revTPSS run on MoSeTe, 2D sheet, bilayer, 0° twist, Se atop Te (remark: doubtful) finished: IP = 4.22 eV